## Ru(0001) (clean surface), reaction [C2H3O2]* + RuCp2 → C5H5* + [C2H3O2]Ru(C5H5)* (RuCp2 = bis(cyclopentadienyl)ruthenium) at a full inhibitor layer of acetic acid (bound by AcOH → C2H3O2* + ½ H2; 7.6 per nm²), 10 Pa gas pressure, 1.57 nm² cell
transition-state theory on optB88-vdW//r2SCAN+rVV10 results
remark: not checked against measurements; from a constrained structure, not a true saddle; with estimated vibrations
Arrhenius parameter E$_a$ for the rate constant from the adsorbed state at 250 °C: 6.05 eV
common logarithm of the forward reaction rate coefficient (per second, from the adsorbed state) at 250 °C: -46.2
lg of the reactive collision probability at the surface at 250 °C: -59.1

## Si-terminated PtSi(011) bearing a NO adlayer (axes b < a < c), surface cell area 1.58 nm²
rev-vdW-DF2 results
remark: not checked against measurements; the surface itself rearranges
average E$_{ads}$ at 5.7 adsorbates/nm², negative for exothermic adsorption: -1.42 eV
average E$_{ads}$ at 6.3 adsorbates/nm², negative for exothermic adsorption: -1.35 eV

## anatase-phase TiO$_2$ with 2 In substituted for Ti and 2 Li inserted interstitially in a cell of 8 formula units, most stable configuration found, fully relaxed cell, P1 symmetry, ideal anatase axes with a ≤ b
GGA-PBEsol results
remark: not checked against measurements; includes local shifts around the defects
mean polar off-centring of titanium along the a axis: 0.002 Å
average Ti polar off-centering along b: 0.001 Å
c component of the average Ti polar displacement: 0.022 Å
ionic contribution to the polarization based on formal charges: 6.2 μC/cm²

## Si(100)-(2×1), with one OH and one H on each dimer, and every OH on the same side of the row, after replacing 0.8 OH per nm² by F, removal of one surface atom as SiF(g), 1.18 nm² cell
RPBE//r2SCAN+rVV10 results
remark: not checked against measurements; an upper bound
removal energy of the most easily removed site found, with surface species providing any ligands: 5.31 eV

## Ir (Fm$\bar{3}$m, no. 225), nitrogen interstitial (N$_\text{i}$), NH$_3$ and H$_2$ partial pressures of 1 bar each, compound formation neglected
r²SCAN results
remark: this method missed its lab check on heats of solution
log10 of the nitrogen solubility (atoms per host atom) at 100 °C: -47.9
log10 of the nitrogen solubility (atoms per host atom) at 400 °C: -26.0
log10 of the nitrogen solubility (atoms per host atom) at 800 °C: -15.7

## AlN(10$\bar{1}$0) with 1 ML of OH on Al and 1 ML of H on N (1 ML = one per top-layer atom of that element), surface Al atom (bonded to O and 3 N; 1.6 Å below the surface's top heavy atom; one of 6 alike)
r2SCAN ΔSCF on r2SCAN+rVV10 geometries results
remark: its lab check passed, but had no case like this; the surface is metastable, as it has a lower form; its calibration, in a metal, may not carry over
binding energy E$_b$ of the aluminum 2p3/2 level with respect to the vacuum level on a scale anchored to one measured peak: 78.50 eV

## Cu (bulk) (Fm-3m), etch reaction Cu(s) + HCl(g) + pyridine(g) → CuCl(py)(g) + 0.5 H2(g) (py = pyridine)
rev-vdW-DF2//r2SCAN+rVV10 results
remark: only r2SCAN+rVV10 has a lab check's verdict
net reaction energy per atom removed: -0.02 eV

## amorphous Si$_{42}$C$_{10}$O$_{64}$ cell representing H-free SiOC with 9 at.% C, one Kr atom, lowest-energy solute site in one amorphous cell, centred 3.49 Å from the nearest atom of the solute-free host, minimum solute–host separation r(Kr–O) = 3.49 Å
PBE0-D3(BJ) on r2SCAN+rVV10 geometries results
remark: not checked against measurements; the glass is a bond-switching model
insertion energy (from the gas phase, negative when bound): -0.34 eV

## reaction Ti(N(CH3)2)(Cp)* → Ti(N(CH3)2)* + (Cp)* on Al-terminated Al3Ti(110)
harmonic transition-state theory on rev-vdW-DF2 results
remark: this method missed its lab check on barriers; the program warned about an electronic state
log10 of the forward rate constant in s⁻¹ at 200 °C: -10.0
log10 of the forward rate constant in s⁻¹ at 300 °C: -5.8
log10 of the forward rate constant in s⁻¹ at 400 °C: -2.9
log10 of the reverse rate constant in s⁻¹ at 300 °C, per site at unit coverages: 6.3

## interstitial H in amorphous In-Ga-Zn oxide (In:Ga:Zn = 1:4:1), 174-atom sample no. 2
DD-PBE0 results
remark: a learned potential made the glass; not checked against measurements
thermodynamic transition level (+1/-1) below E$_C$ (most favorable site per charge state, only hydride configurations at q = -1): -0.08 eV
E$_C$ − ε(+1/-1) with each charge state at its lowest-energy site: 0.31 eV

## the gas-phase ion-pair formation e⁻ + GeHCl2 → GeHCl⁺ + Cl⁻ + e⁻
r2SCAN-D4//ωB97X-D3(BJ) results
remark: not checked against measurements
thermodynamic threshold (T = 0 K): 8.48 eV

## gas-phase reaction V(NEt2)4 → VH(NEt2)3 + EtN=CHMe
PBE0-D3(BJ) results
remark: not checked against measurements
ΔH(298 K) of reaction: 186.1 kJ/mol
entropy of reaction at 298 K and 1 bar: 206 J/(mol K)

## amorphous gallium-zinc oxide (2:1 Ga:Zn), O atom (bonded to 3 Ga at 1.88 to 1.95 Å), sample 1, generated by quenching, no defect introduced
r²SCAN results
remark: such values missed their lab check; a learned potential made the glass
¹⁷O quadrupolar coupling constant C_Q: 6.74 MHz
electric field gradient asymmetry parameter: 0.24

## Sb-doped m-HfO$_2$ (P21/c), 18.8 cat% Sb, with 4.69% compensating O vacancies, zero external stress, random alloy modelled by one Hf$_{26}$Sb$_6$O$_{61}$ SQS
r2SCAN+rVV10 results
lattice angle β: 98.2 deg
V/N$_{cation}$: 35.50 Å^3

## SiF2I adsorbed on Si-terminated IrSi(011) (axes b < a < c)
rev-vdW-DF2 results
remark: some starts fell apart, so it may be short-lived
net adsorbate charge (Bader partitioning of the electron density): 0.26 e
adsorption-induced work function change at a coverage of one adsorbate per 1.57 nm²: 0.11 eV
highest harmonic wavenumber of the adsorbate: 839 cm^-1

## HfSiO$_4$ in the amorphous state, one Ar atom, at rest in the lowest-energy site of one cell, centered 2.76 Å from the nearest atom of the pristine glass, shortest contact Ar–O 2.81 Å
r2SCAN+rVV10 results
remark: a learned potential made the glass
argon partial charge from Bader analysis: 0.00 e
max. atomic displ. (host atoms): 0.10 Å
glass strain energy: 0.05 eV

## wurtzite ZnO with 8.33% Ca on the cation sublattice, (0001) layer biaxially strained by -2%, one Zn$_{44}$Ca$_4$O$_{48}$ quasirandom cell, no configurational averaging
LDA results
remark: not checked against measurements
a-axis lattice parameter: 3.166 Å
lattice parameter c: 5.284 Å

## B1-TiN(111)/fcc-Al(111) interface with N-terminated TiN, bottom → top, ε$_{max}$ = 3%, close-packed rows ∥
PBEsol + Landauer transport results
remark: the same calculation in r2SCAN missed its lab check on sharp joins of pure metals; an idealized interface
RA: 1.73 fΩ m²
average reflection probability for electrons incident from the lower TiN: 69.1 %
mean electron reflectivity seen from the upper Al: 70.7 %
area-normalised Landauer conductance, G/A: 0.4034 ×10¹⁵ S/m²

## BaPb (Cmcm, no. 63), structure optimized with r2SCAN, axes chosen so that b > a > c
LAK + Boltzmann transport with a constant mean free path results
remark: not checked against measurements
orbital MR (B ⊥ I, Bλ = 100 T nm, three-axis average): 1.5 %
orbital MR (B ⊥ I, Bλ = 1000 T nm, three-axis average): 91 %
orbital LMR at B × MFP = 100 T nm (mean of three axes): 0.37 %
orbital LMR at B × MFP = 1000 T nm (mean of three axes): 8.2 %

## a-In–Ga–Zn–O with cation ratio In:Ga:Zn = 2:2:1, O atom (bonded to 1 In, 1 Ga and 1 Zn at 1.80 to 2.09 Å) (the lower in coupling of 2 such), sample 4, generated by quenching, no defect introduced
r2SCAN with semicore states results
remark: such values missed their lab check; a learned potential made the glass
¹⁷O quadrupolar coupling constant C_Q: 4.72 MHz

## Ce-doped polar orthorhombic (Pca2_1) ZrO$_2$ with Ce on 6.25% of cation sites, the dopants filling adjacent cation planes normal to the polar phase's c axis in turn, σ = 0, Zr$_{30}$Ce$_2$O$_{64}$ simulation cell, monodomain, direction 1 = longest axis, direction 3 = +P defined from the fluorite structure
LDA results
remark: not checked against measurements
e$_{33}$: -2.00 C/m2
e$_{31}$: -1.13 C/m2
e$_{32}$: -1.82 C/m2
e$_{15}$: -0.12 C/m2
e$_{24}$: 0.78 C/m2

## EtOH adsorbed on bare rutile TiO2(110), coverage 0.87 per nm², intact
ωB97M-V//r2SCAN+rVV10 results
remark: depends on the slab's thickness
E$_{ad}$ (negative values indicate attraction to the surface): -1.50 eV

## wurtzite-structure AlN containing 8.33 at.% calcium and 8.33 at.% tin relative to total cations, zero external stress, random alloy modelled by one Al$_{40}$Ca$_4$Sn$_4$N$_{48}$ SQS
r2SCAN+rVV10 results
average Z*$_{Born}$(Al) for directions perpendicular to c: 2.55 e
average Born effective charge of Al along the c axis: 2.69 e
average Z*$_{Born}$(Ca) for directions perpendicular to c: 2.16 e
average Born effective charge of Ca along the c axis: 2.27 e
average Z*$_{Born}$(Sn) for directions perpendicular to c: 3.19 e
average Born effective charge of Sn along the c axis: 3.55 e

## gaseous WCp(CO)(NO), name: carbonyl(cyclopentadienyl)(nitrosyl)tungsten
PBE0-D3(BJ)//ωB97X-D3(BJ) results
remark: not checked against measurements; a ground state's spin is unsure
EA_vert: 1.37 eV
adiabatic electron affinity (AEA): 1.61 eV

## Ti2GeC MAX phase (P63/mmc)
r2SCAN + Boltzmann transport with electron-phonon scattering results
remark: this method missed its lab check
ρ$_{ph}$ along the a axis at 295 K: 17.0 uOhm cm
electron-phonon resistivity at 295 K along [001]: 22.6 uOhm cm
phonon-limited electrical resistivity at 295 K from the direction-averaged conductivity: 18.5 uOhm cm
carrier mean free path of the electrons at 295 K, as the ρλ product over the electron-phonon resistivity: 6.75 nm

## SnO2 (P42/mnm) with Ti on 2.08% of the Sn sites (5.7×10²⁰ cm⁻³), periodic array of neutral dopants, at the undoped r2SCAN lattice, no spin-orbit coupling
TASK on r2SCAN geometries results
remark: not checked against measurements
mean energy of the lowest Ti d level in the conduction band (above the valence band edge): 3.41 eV
bottom of the lowest Ti d level in the conduction band (above the valence band edge): 3.37 eV
top of the lowest Ti d level in the conduction band (above the valence band edge): 3.41 eV
filling of the lowest Ti d level in the conduction band: 0.0 %
share on Ti of the lowest Ti d level in the conduction band: 82 %

## half-Heusler MgNiSb (F-43m), r2SCAN structure
GGA-PBEsol results
areal ballistic conductance for transport normal to the (001) plane: 0.719 ×10¹⁵ S/m²
areal ballistic conductance for transport normal to the (110) plane: 0.703 ×10¹⁵ S/m²
areal ballistic conductance for transport normal to the (111) plane: 0.741 ×10¹⁵ S/m²

## hydroxylated hexagonal La$_2$O$_3$(0001) surface with 10.0 OH/nm², reaction O-H* + AlCl3 → O-AlCl2* + HCl (first ligand exchange), 1.20 nm² surface cell
HSE06-D3(BJ)//r2SCAN+rVV10 results
remark: r2SCAN+rVV10 missed its lab check on barriers; the saddle may be that of another motion
E$_a$ from an intermediate: 1.43 eV
E$_{TS}$ − E(separated reactants): -3.08 eV
ΔE‡_rev (referenced to an intermediate): 1.11 eV
maximum uphill energy along the full pathway through desorption, from any state to any later one: 1.89 eV

## SiO$_2$ in the amorphous state, one Cl2 molecule, one amorphous cell, at its Si9O9 ring bottleneck, nearest atom 2.13 Å from the center in the gas-free matrix, minimum penetrant–matrix distance Cl–O 2.70 Å
rev-vdW-DF2 on r2SCAN+rVV10 geometries results
remark: not checked against measurements; a learned potential made the glass
permeation activation energy E$_P$ (maximum along the most favorable pathway through the glass, measured from the free gas): 1.56 eV
percolation barrier for diffusion through the glass, measured from the deepest site: 2.12 eV

## complex of Al(SiH$_3$)(CH$_3$)Cl with SiH$_3$CH$_3$ resulting from gas-phase silyl group transfer between Al(CH$_3$)$_2$Cl and Si$_2$H$_6$, 2S+1 = 1
ωB97X-D3(BJ) results
length of the Al–C bond that is cleaved in the reaction: 3.73 Å
Al-C Mayer bond order (bond broken by the reaction): 0.00
breaking Si–Si bond length: 3.66 Å
Mayer bond order of the breaking Si–Si bond: 0.03
distance between the Al and Si atoms that become bonded in the reaction: 2.44 Å
MBO of the Al–Si bond that forms in the reaction: 0.90

## ordered In$_{0.125}$Al$_{0.875}$N (Cm, no. 8), arsenic interstitial (As$_\text{i}$), atomically ordered alloy
r²SCAN results
remark: the spin is unsure; a lower state may be missing; the guest may have taken a host atom's site
no. of unpaired e⁻ (charge +5): 0.0

## LaPd (Cmcm), (110) top surface, current along [001], single crystal with fully diffuse surfaces
r2SCAN + a Boltzmann size-effect model results
remark: not checked against measurements; its bulk resistivity comes from a calculation that missed its lab check
thin-film resistivity at 295 K and 5 nm thickness: 23.7 uOhm cm
thin-film resistivity at 295 K and 10 nm thickness: 20.4 uOhm cm
thin-film resistivity at 295 K and 20 nm thickness: 18.8 uOhm cm